Computed values

O vacancy with added F near the interface of SiO$_2$ on the polar faces of GaN, a-SiO$_2$/GaN(000$\bar{1}$) N-face, interface 2, 1.4 Å into the a-SiO$_2$
functional: r2SCAN
remark: one site in one model; not checked against measurements
binding energy of F relative to a free F atom (positive if bound), charge state +1 before and after binding: 6.55 eV
binding energy of F relative to a free F atom (positive if bound), charge state 0 before and after binding: 4.05 eV
E$_b$ vs. free F atom (E$_F$ = E$_c$ of GaN, > 0 if bound): 4.90 eV